ZnCuAg₄ (C2/m) was studied in r2SCAN, where its V/N equals 15.8 Å³/atom.